When the (11-20) face of Ge3Si2C3 (space group P3m1) (6.6 Å film) is calculated with PBE, the workfunction is 4.39 eV.

We ran PBEsol+D3 on the (100) face of BaSeS3 (space group P21/m) (21.7 Å film) and found that its calculated bandgap is 0.91 eV.

When B2 LiMg (space group Pm-3m) is calculated with MACE-MPA-0 (machine-learned potential), the bulk modulus B is 24 GPa.

When a sheet of BeSiCTe (space group R3m) (1 layer) is calculated with PBE+D3(BJ), the DOS near EF (about ±0.2 eV) is 0.178 states/eV per atom.

When the (010) face of ordered Al0.4In0.2Ga0.4P0.6As0.4 (space group Cm) (4.0 Å film) is calculated with PBE, the surface energy per unit area is 0.53 J/m².

We ran PBEsol on La2NiZnO6 (space group R-3) and found that its calculated largest energy gap near the Fermi level is 0.996 eV and its calculated energy gap between occupied and unoccupied states is 0.996 eV.

When ordered In1.5Al0.5O3 (space group R3) is calculated with LDA, the calculated bandgap is 1.96 eV.

When a chlorine-on-selenium substitution (next to 2 Sn and 1 Ta) in TaSnS2Se2 (space group Pm) (1 in 8) is calculated with LDA (remark: doubtful: it includes the strain energy of another functional's geometry), the substitution energy E_sub is -1.43 eV.

We ran LDA on CdHgAsI (space group R3m) (remark: without LO-TO splitting) and found that its highest optical phonon frequency at Γ is 210 1/cm.

We ran r2SCAN+rVV10 on Nb substituting for Hf in HfZrSe2Te2 (space group P-3m1) (1 in 4) (remark: doubtful: it includes the strain energy of another functional's geometry) and found that its substitution energy E_sub is 1.48 eV.

We ran PW91 on a (100) thin film of platinum monosilicide (about 11 Å thick, with Al for the outermost Si) and found that its workfunction is 4.33 eV.

When the neutral nitrogen vacancy in Ti2CN (space group P4/mmm) (32-atom cell) is calculated with PW91, the DOS near EF (about ±0.4 eV) is 0.296 states/eV per atom.